Calculated properties

The (11$\bar{2}$0) surface plane of In1 Se2 V1 in P$\bar{6}$m2 (8.2 Å thick) was studied in GGA-PBEsol, where its density of states within about 0.2 eV of the Fermi level equals 0.667 states/eV per atom.

Within GGA-PBEsol, Ca2 Ir3 V1 in P6$_3$/mmc is found to have a density of states within about 0.4 eV of the Fermi level of 0.725 states/eV per atom.

A neutral missing Zn atom (site 1 of 4) in Mg1 O8 Zn7 in C2 (32 atoms per supercell, pure elements as reference) was studied in HSE (remark: doubtful: it includes the strain energy of another functional's geometry), where its defect formation energy equals 7.19 eV.

Within GGA-PBEsol, S4 Se4 Sn3 W1 in R3m is found to have a density of states within about 0.4 eV of the Fermi level of 0.435 states/eV per atom.

An Al dopant on a Si site (next to 3 Ge, 2 Si and 5 W) in Ge3 Si5 W4 in Amm2 (20% Al-doped) was studied in r²SCAN, where its density of states within about 0.4 eV of the Fermi level equals 0.242 states/eV per atom.

The (010) surface plane of Cd3 Hg1 O4 in Pmn2$_1$ (12.7 Å thick) was studied in HSE, where its electron affinity equals 5.46 eV.

Within GGA-PBEsol, Ni1 Sb1 Sn1 in R$\bar{3}$m is found to have a lattice constant a of 4.475 Å and a lattice constant c of 21.19 Å.

Within GGA-PBEsol, Eu1 Ir1 Sn2 in Cmcm is found to have an energy of formation of -0.67 eV per atom.

Within rMS-RPBEl, Al3 Ga1 In1 O8 in Cm (remark: doubtful: it includes the strain energy of another functional's geometry) is found to have an energy of formation of -2.12 eV per atom.

Within r²SCAN, a neutral Si vacancy (site 3 of 3) in Sr2Pt3GaSi4 in P-4m2 (30-atom cell, from the pure elements) is found to have a defect formation energy of 1.44 eV.

Within LDA, Y2Ag2S2TeSe in P1 is found to have a mean electron mass of 0.33 electron masses.

The (010) surface plane of Au3 Sb2 in Ibam (17.0 Å thick) was studied in r²SCAN, where its mean distance to the nearest neighbour equals 2.748 Å, its distance between the film's outermost nuclei equals 14.35 Å and its shortest distance between two atoms equals 2.693 Å.

A P dopant on a Ge site in Ge1 La1 Se1 Y1 in R3m (1 out of 7) was studied in HSE (remark: doubtful: it includes the strain energy of another functional's geometry), where its substitution energy equals -2.03 eV.

Co2 Hf5 Zr1 in Cm was studied in HSE12s, where its density of states within about 0.4 eV of the Fermi level equals 0.837 states/eV per atom and its energy of mixing from Zr3Co and Hf3Co in the Cmcm structure equals -1.571 meV/atom.

Within mBEEF, a Pd dopant on a Ru site in Mg2 Pt9 Ru1 in P4/mmm (1 out of 4) (remark: doubtful: it includes the strain energy of another functional's geometry) is found to have a substitution energy of -0.41 eV.

Within r²SCAN, a (101)-oriented film of Ru5 Si4 Ta1 (about 9 Å thick, orientation given in the ordered crystal's axes, with cobalt in place of the outermost ruthenium) is found to have a net moment of 0.06 μB per atom.